Bi₂Pb₅S₈ (#12) by HSE → calculated direct band gap 1.04 eV, calculated band gap with SOC 0.42 eV
C₁₈S₂F₁₀ (#2) by r2SCAN+D4 → E_latt 148.3 kJ/mol
BeMgSi₂P₄ (#82) by r2SCAN+rVV10 → mean atomic volume 18.7 Å³ per atom
Al2SiTe (I-42d) by AFQMC on the volume (with the RPA's size correction) → B_AFQMC 61.2 GPa, V0 (AFQMC) 26.30 Å³ per atom, AFQMC volume correction -0.5 %
MgHgSn2P4 (I-4), (103) surface by r2SCAN+rVV10 (remark: may be polar) → surface energy γ 0.85 J/m2
InZnSbTe (#160) by G₀W₀@HSE06 → lowest direct QP gap from one-shot GW starting from HSE06 1.30 eV, minimum direct gap minus fundamental gap (G0W0 on HSE06) 0.00 eV
MoBi₂O₆ (#64), (1 3 1) surface by r²SCAN (remark: perhaps lowered by a distortion) → surface energy γ 0.52 J/m2
Tb₅GeSi₂ (#63) by r²SCAN → compression modulus 74 GPa